First-principles data

Calculations on the aqueous cleavage of the Ti-N bond of Ti(OH)3-NHTi(OH)3 (a cluster model of the oxidised surface of a nitride of Ti) by HF2⁻ (3 further explicit waters, etchant at 1 mol/L, a path on which the metal first binds the new group) with LC-ωPBE-D3(BJ)/SMD//B3LYP-D4 (remark: this method missed its lab check; includes the metal's uptake of water; the metal may hold too few waters; forms with a further bridge, which can be much lower, were left out) yield a Gibbs energy of the reactant complex relative to the separated reactants (25 °C) of -24.0 kJ/mol, a Gibbs energy of the first transition state relative to the separated reactants (Ti-F forms, 25 °C) of -11.1 kJ/mol, a Gibbs energy of the first intermediate relative to the separated reactants (with the bond whole and a new group other than water on the metal, 25 °C) of -54.0 kJ/mol and a Gibbs energy of the third transition state relative to the separated reactants (Ti-N breaks, 25 °C) of -60.1 kJ/mol.